Computed values

Ca4Au6In2AlGa7 [I-42m] | r2SCAN | formation enthalpy: -0.59 eV per atom
ordered In<sub>0.75</sub>Ga<sub>0.25</sub>Te, ultrathin sheet | SevenNet-l3i5+D3(BJ) (machine-learned potential) | formation enthalpy: -0.21 eV per atom
Na<sub>8</sub>Mo<sub>2</sub>N<sub>4</sub>S<sub>3</sub>O [P1] | HSE06 | formation enthalpy: -0.83 eV per atom
BaAlGaSe<sub>4</sub> [Ama2] | PBEsol | formation enthalpy: -1.18 eV per atom
Hf4ZrS8Te2 [C2/m], sheet, 1 layer | r2SCAN (remark: doubtful: it includes the strain energy of another functional's geometry) | formation enthalpy: -1.64 eV per atom
Sr3CaAg8 [C2] | optPBE-vdW (remark: doubtful: it includes the strain energy of another functional's geometry) | formation enthalpy: -0.35 eV per atom
Sr<sub>6</sub>AlInO<sub>2</sub> [Fm-3m] | rSCAN | formation enthalpy: -1.38 eV per atom
AlSbO4 [C2/m] | LDA (remark: doubtful: it includes the strain energy of another functional's geometry) | formation enthalpy: -2.31 eV per atom
Mg4Ti2SiGeN8 [Pm] | HSE06 | formation enthalpy: -1.16 eV per atom
Sn<sub>6</sub>SiO<sub>8</sub> [F-43m] | MACE-MPA-0 (machine-learned potential) | formation enthalpy: -1.74 eV per atom
MgSnO3 [Cmcm] | SevenNet-0 (machine-learned potential) | formation enthalpy: -1.99 eV per atom
La<sub>2</sub>Co<sub>4</sub>SiGeN<sub>2</sub> [Amm2] | PBEsol | formation enthalpy: -0.77 eV per atom
TaNbC2 [R3m] | PET-OMat-S (machine-learned potential) | formation enthalpy: -0.58 eV per atom
MgZn<sub>3</sub>Cd<sub>6</sub>S<sub>2</sub>Te<sub>8</sub> [P1] | vdW-DF2 (remark: doubtful: it includes the strain energy of another functional's geometry) | formation enthalpy: -0.54 eV per atom
Ti<sub>2</sub>V<sub>4</sub>MoWSi<sub>4</sub> [Cm] | HSE06 | formation enthalpy: -0.30 eV per atom
ScCo<sub>2</sub>Mg [Cmcm] | PBEsol | formation enthalpy: -0.06 eV per atom